With transition-state theory on rev-vdW-DF2//r2SCAN+rVV10, we obtain for the reaction O-H* + HfCp(NMe2)3 → O-Hf(C5H5)(NMe2)2* + HNMe2 (HfCp(NMe2)3 = (cyclopentadienyl)tris(dimethylamido)hafnium) at a full inhibitor layer of 1-octanethiol (bound by OctSH + OH* → C8H17S* + H2O; 4.2 per nm²), less one molecule per cell, on OH-terminated amorphous HfO2 (6.7 OH nm⁻²) (1.19 nm² cell, gas at 10 Pa) (remark: not checked against measurements; a spectator ligand has slipped on or left its metal; a surface atom is drawn up, over an unknown barrier; from a constrained structure, not a true saddle; one patch of a glass that a learned potential made; the separated products may be too high; the top may be a constrained point on the way into the layer; with estimated vibrations) a base-10 logarithm of the per-site net rate in s⁻¹ at 150 °C, assuming no competing reactions of -26.0, a base-10 logarithm of the per-site net rate in s⁻¹ at 250 °C, assuming no competing reactions of -22.4 and a base-10 logarithm of the per-site net rate in s⁻¹ at 350 °C, assuming no competing reactions of -19.9.